Calculated properties

substrate-free film of 6 cation layers cut parallel to (0001) from a wurtzite-type ZnO crystal (P63mc), 2×2 cell, with 4 × (OH⁻ added on the positive face and H⁺ added on the negative face) per 36 Å² cell by r2SCAN+rVV10 (remark: not checked against measurements; unsure, as the film's gap is nearly or fully closed in r2SCAN+rVV10; without spin, though a triplet is lower in r2SCAN+rVV10; includes the effect of the field from its faces' net charge) -> surface excess energy per unit area relative to the parent crystal and gaseous H<sub>2</sub>O at 0 K, averaged over both sides 1.234 J/m², formation energy from bulk wurtzite (P63mc) and free H<sub>2</sub>O molecules at 0 K 232.0 meV per cation
substrate-free ZrO<sub>2</sub> film 6 cation layers thick, cut parallel to the (100) plane of the cubic Fm-3m crystal, with 1 H2O taken up on each face per 26 Å² cell by r2SCAN+rVV10 (remark: not checked against measurements; the film left that phase as it relaxed, and what it became depends on the search) -> surface excess energy per unit area relative to the parent crystal and gaseous H<sub>2</sub>O at 0 K, averaged over both sides 0.184 J/m², energy with respect to the bulk monoclinic (P21/c) phase and isolated H<sub>2</sub>O at 0 K 187.5 meV per cation
substrate-free Hf<sub>0.5</sub>Zr<sub>0.5</sub>O<sub>2</sub> film 5 cation layers thick, cut parallel to the (111) plane of the non-polar Pbcn crystal, indexed on a 4.9 × 5.7 × 5.2 Å cell, Hf and Zr in alternate planes, in-plane lattice relaxed, with areas as cut, bare by one-shot HSE06 on r2SCAN+rVV10 orbitals and geometries (remark: not checked against measurements; the film left that phase as it relaxed, and what it became depends on the search) -> slab energy in excess of the bulk crystal divided by the total area of both surfaces 0.831 J/m², energy with respect to the bulk monoclinic (P21/c) phase 333.1 meV per cation